Simulation summary

Within rev-vdW-DF2, the band of the wag of CH2 bonded to C and N (2 modes per cell) at the reacting site after the step O-H* + SiMe3(NC4H8) → O-SiMe2(NC4H8)* + CH4 on OH-terminated amorphous SiO<sub>2</sub> (4.1 OH nm⁻²) (slab model with a cell area of 1.5 nm²) (remark: such values missed their lab check in r2SCAN+rVV10; one small patch, and a learned potential made the glass; the product may have lower forms) is found to have an intensity-weighted band centre (harmonic) of 1318 cm-1.